Computed values

formula & symmetry & theory & energy of formation [eV per atom] \\
\hline
Na2Pd4Pt3S8 & No. 71 & r2SCAN+rVV10 & -0.64 \\